Q: What does PBEsol give for a (010)-oriented surface of ordered Ga0.5Al0.5P (space group Pmc21, No. 26) (6.7-Å-thick slab)?
A: The E_vac − E_VBM is 5.53 eV.

Task: estimate the r2SCAN result for a (001)-oriented surface of scandium orthoaluminate perovskite (7.5-Å-thick slab).
Answer: E_vac − E_VBM 6.77 eV

Task: estimate the r2SCAN result for a (11-20)-oriented surface of MgIn2HfO6 (space group P-3m1, No. 164) (5.2-Å-thick slab).
Answer: E_vac − E_VBM 5.74 eV

Q: What does rSCAN give for a freestanding sheet of Sn3PbS2Se2 (remark: doubtful)?
A: The E_vac − E_VBM is 4.62 eV.

Task: estimate the PBE+D3 result for a (001)-oriented surface of Hg3O2Cl2 (space group P21/c, No. 14) (9.6-Å-thick slab) (remark: doubtful: the cells may differ in a second way, such as a distortion that only some of them made, so their differences needn't come from the stated change).
Answer: E_vac − E_VBM 6.98 eV

Task: estimate the LAK result for a (11-20)-oriented surface of GaAlNP (space group P3m1, No. 156) (3.5-Å-thick slab).
Answer: E_vac − E_VBM 5.88 eV

Q: What does HSE06@PBE give for a (100)-oriented surface of hafnium(IV) oxide (space group Pca21, No. 29) (5.2-Å-thick slab)?
A: The E_vac − E_VBM is 8.62 eV.

Task: estimate the optB86b-vdW result for a (10-10)-oriented surface of Mg2SnS3 (space group P-3m1, No. 164) (6.6-Å-thick slab).
Answer: E_vac − E_VBM 5.89 eV

Task: estimate the LDA result for the (11-20) surface of InGaSbAs (space group P3m1) (4.3 Å film).
Answer: E_vac − E_VBM 5.33 eV

Q: What does HSE06@PBE give for a (11-20)-oriented surface of aluminium nitride (7.8-Å-thick slab)?
A: The E_vac − E_VBM is 6.58 eV.
In experiments on AlN (P63mc), the ionisation energy is 9.5 eV (air-exposed epitaxial film, unchanged after sputter and anneal, synchrotron ARUPS).

Q: What does HSE06@PBE give for the (11-20) surface of Al2AsSb (space group P3m1) (6.3 Å film)?
A: The E_vac − E_VBM is 5.42 eV.

Task: estimate the r2SCAN result for a (11-20)-oriented surface of wurtzite gallium monoarsenide (10.1-Å-thick slab).
Answer: E_vac − E_VBM 5.39 eV
As measured, GaAs (phase not stated) has an ionisation energy of 5.47 eV (photothreshold).